Simulation summary

Within DFT (r2SCAN), HfTiBe2 [Fm-3m] is found to have a net magnetization of 0.00 Bohr magnetons per atom.

Within r2SCAN+U, Mn2FeSbO6 [R-3, #148] is found to have a cell volume per atom of 11.2 Å³ per atom.

TiNbS6 [Pm, #6] was studied in hybrid DFT (HSE06), where its computed minimum direct energy gap equals 1.11 eV.

Within DFT (r2SCAN), La2Au [Cmcm, #63] is found to have a ρ_calc of 8.17 g/cm^3, a ΔE vs. competing phases of 45 meV per atom, a cohesive energy per atom of 4.35 eV atom⁻¹ and a N(EF) of 1.07 per eV per atom.